Simulation summary

r²SCAN run on Mn2Pt in P4/mmm finished: mass per unit volume = 11.51 g/cm3, E_hull (compound itself excluded from the hull) = 11 meV/atom, cohesive energy = 4.61 eV per atom, Fermi-level density of states = 0.32 per eV per atom
r²SCAN run on monoclinic GaSrS₃ in C2 finished: mass per unit volume = 3.50 g/cm3, E_hull (compound itself excluded from the hull) = 41 meV/atom, cohesive energy = 4.12 eV per atom
r²SCAN run on triclinic PdAg₃YO₄ in P1̄ finished: mass per unit volume = 7.19 g/cm3, E_hull (compound itself excluded from the hull) = 113 meV/atom, cohesive energy = 4.36 eV per atom
r²SCAN+rVV10 run on tetragonal VCuAg₂Te₄ in P4̄2m finished: mass per unit volume = 6.00 g/cm3, E_hull (compound itself excluded from the hull) = 63 meV/atom, cohesive energy = 3.37 eV per atom
r²SCAN+rVV10 run on SnMo2Se5 in P21/c finished: mass per unit volume = 6.44 g/cm3, E_hull (compound itself excluded from the hull) = 20 meV/atom, cohesive energy = 4.29 eV per atom
r²SCAN+rVV10 run on triclinic CoGeS₄ in P1̄ finished: mass per unit volume = 3.43 g/cm3, E_hull (compound itself excluded from the hull) = 52 meV/atom, cohesive energy = 3.96 eV per atom
r²SCAN+rVV10 run on tetragonal SiSeF₈ in P4̄2₁m finished: mass per unit volume = 2.67 g/cm3, E_hull (compound itself excluded from the hull) = 18 meV/atom, cohesive energy = 4.06 eV per atom
r²SCAN run on tetragonal V₂FeO₄ finished: mass per unit volume = 5.01 g/cm3, E_hull (compound itself excluded from the hull) = 0 meV/atom, Fermi-level density of states = 0.48 per eV per atom; vs expt.: V2FeO4 (spinel, Fd-3m): density 4.89 g/cm³ (X-ray density)
GGA-PBEsol run on hexagonal AlCr₂TaC₂ in P6₃/mmc finished: mass per unit volume = 8.33 g/cm3, E_hull (compound itself excluded from the hull) = 54 meV/atom, Fermi-level density of states = 0.52 per eV per atom
r²SCAN run on orthorhombic Cs₄CNBr₃ in Aem2 finished: mass per unit volume = 4.13 g/cm3, E_hull (compound itself excluded from the hull) = 35 meV/atom, cohesive energy = 3.60 eV per atom
r²SCAN+U run on Fe3CrO6 in Ia-3 finished: mass per unit volume = 5.08 g/cm3, E_hull (compound itself excluded from the hull) = 24 meV/atom
r²SCAN run on Cs4Mg2CoMn(CN)12 in P4/mmm finished: mass per unit volume = 2.97 g/cm3, cohesive energy = 5.46 eV per atom